When the etch step (*O)SiF3 + CH3F(g) → *OCH3 + SiF4(g) (CH3F breaking the last Si-O back bond; once the site has reacted with 1 HF) on α-quartz SiO2(0001) surface with 9.7 F atoms/nm² (1.44 nm² cell) is calculated with RPBE//r2SCAN+rVV10 (remark: not checked against measurements; other bonds change too), the reaction energy ΔEr (free reactants → free products) is -0.49 eV, the E(adsorbed products) − E(separated reactants) is 0.13 eV and the desorption energy E_des of the volatile product is -0.61 eV. When the reaction SiI2OC(CH3)(CHC(CH3)(O))* → acac* + SiI2* on Ni/Si-terminated NiSi(010) (axes b < a < c) (acac: acetylacetonate) is calculated with r2SCAN+rVV10//rev-vdW-DF2 (remark: not checked against measurements), the ΔEr (each adsorbed species calculated separately) is -1.06 eV. When the reaction Al-N + H2 → Al-H + H-N of one molecule with one Al-N bond in Al3O3N (amorphous) (at one 1.97 Å bond picked as typical, with the attacked Al bonded to 3 O and 2 N, and the leaving N to 4 Al at angles of 88°, 98° and 124° to the bond) is calculated with rev-vdW-DF2 on r2SCAN+rVV10 geometries (remark: the same calculation in r2SCAN+rVV10 missed its lab check on reaction energies; a learned potential made the glass; other bonds change too; the search is unsure in glasses with a metal), the ΔE_rxn (vs. free molecule + empty glass, negative = favourable) is 2.12 eV. We ran PBE0-D3(BJ) on r2SCAN+rVV10 geometries on the reaction Si-Si + HCl → Si-Cl + H-Si of one molecule with one Si-Si bond in amorphous hydrogenated silicon with 10 at.% hydrogen content (simulated as H12Si108) (at one 2.29 Å bond picked for a low transition state, with the attacked Si bonded to 4 Si, and the leaving Si to 4 Si at angles of 62°, 111° and 138° to the bond) (remark: the same calculation in r2SCAN+rVV10 missed its lab check on reaction energies; a learned potential made the glass; other bonds change too; some cells of the glass have a lower form; the attacked bond doesn't fully break) and found that its ΔE_rxn (vs. free molecule + empty glass, negative = favourable) is -1.08 eV. When the reaction Al(CH3)Cl2* → Al(CH3)Cl* + Cl* on Rh(100) is calculated with r2SCAN+rVV10//rev-vdW-DF2 (remark: this method puts whole depositions too far uphill), the ΔEr (each adsorbed species calculated separately) is -0.51 eV. When the reaction Zr(CH3O)* + H* → Zr* + CH3OH* on Si-terminated ZrSi2(021) (axes c < a < b) is calculated with RPBE//rev-vdW-DF2 (remark: this method puts whole depositions too far uphill), the ΔEr (each adsorbed species calculated separately) is 2.08 eV. We ran optB88-vdW//rev-vdW-DF2 on the dissociation of adsorbed Ni(CH2CHCH2)(CH2CHCH) into adsorbed Ni(CH2CHCH2) and CH2CHCH on the Al-terminated NiAl(100) surface (remark: this method puts whole depositions too far uphill) and found that its ΔEr (each adsorbed species calculated separately) is -0.42 eV. When the reaction O2 → O* + O* (dissociative adsorption) on bare W(110) (1.13 nm² cell) is calculated with r2SCAN+rVV10 (remark: not checked against measurements), the energy of the product relative to the separated reactants is -7.60 eV and the reaction energy at the most stable site found, from separated reactants to product is -8.96 eV. When the dissociation step *CH3CH → *CH3 + *CH on the (100) facet of Ir is calculated with r2SCAN+rVV10//rev-vdW-DF2 (remark: not checked against measurements), the ΔEr (each adsorbed species calculated separately) is -0.69 eV. When the reaction SiH3CH3* → CH3* + SiH3* on Si-terminated MnP-type RhSi(011) (axes b < a < c) precovered with 8.8 Cl per nm² (1.58 nm² cell) is calculated with optB88-vdW//rev-vdW-DF2 (remark: not checked against measurements; a pose with a barely broken bond is lower; an adsorbed state may be short-lived), the ΔEr (each adsorbed species calculated separately) is -0.17 eV. We ran r2SCAN+rVV10//rev-vdW-DF2 on the reaction HfCp2Cl* → HfCp2* + Cl* on Si-terminated HfSi(210) (axes b < c < a) (remark: this method puts whole depositions too far uphill) and found that its ΔEr (each adsorbed species calculated separately) is 0.81 eV. When the reaction O-H* + Sn(OtBu)4 → O-Sn(OtBu)3* + tBuOH (first ligand exchange) on hydroxylated rutile SnO2(110) with 4.7 on-top OH and 4.7 bridging OH per square nanometre (1.29 nm² cell) is calculated with HSE06-D3(BJ)//r2SCAN+rVV10 (remark: not checked against measurements; sensitive to the slab's thickness), the net reaction energy including product desorption, from separated reactants to separated products is -0.75 eV, the energy of reaction from isolated reactants to isolated products, at the best site identified is -1.28 eV, the reaction energy to the adsorbed product state, referenced to the separated reactants, before desorption is -1.37 eV and the desorption energy E_des (gaseous product) is 0.63 eV. When the reaction Si-N + H2 → Si-H + H-N of one molecule with one Si-N bond in amorphous Hf2Si2O5N2 (at one 1.69 Å bond picked as typical, with the attacked Si bonded to 2 O and 2 N, and the leaving N to 3 Si at angles of 120° and 151° to the bond) is calculated with PBE0-D3(BJ) on r2SCAN+rVV10 geometries (remark: the same calculation in r2SCAN+rVV10 missed its lab check on reaction energies; a learned potential made the glass; other bonds change too; the search is unsure in glasses with a metal; the attacked bond doesn't fully break), the ΔE_rxn (vs. free molecule + empty glass, negative = favourable) is 1.40 eV. When the reaction Si2H6* → SiH3SiH2* + H* on Si-terminated PtSi(011) (axes b < a < c) precovered with 3.8 CH3 per nm² (1.58 nm² cell) is calculated with rev-vdW-DF2 (remark: not checked against measurements), the ΔEr (each adsorbed species calculated separately) is -1.28 eV. When the dissociation step *Al(CH3)3F → *Al(CH3)2F + *CH3 on the (111) facet of Pt is calculated with optB88-vdW//rev-vdW-DF2 (remark: this method puts whole depositions too far uphill; a bond is so stretched that an adsorbate may be little more than its pieces), the ΔEr (each adsorbed species calculated separately) is -0.67 eV. We ran r2SCAN+rVV10//rev-vdW-DF2 on the surface reaction HCOOH* → COOH* + H* over Ru(0001) at a chd coverage of 1.3 per nm² (1.59 nm² cell, chd: 1,3-cyclohexadiene) (remark: not checked against measurements; the search may have missed a lower arrangement of the layer) and found that its ΔEr (each adsorbed species calculated separately) is -0.91 eV.